compound; space group; theory; cell length a [Å]; cell length b [Å]; length of lattice vector c [Å]; density [g cm⁻³]; mean NN distance [Å]; minimum interatomic distance [Å]
Li₂TlMnBr₆; P1̄; DFT-r2SCAN; 6.583; 6.635; 8.460; 4.172; 2.605; 2.478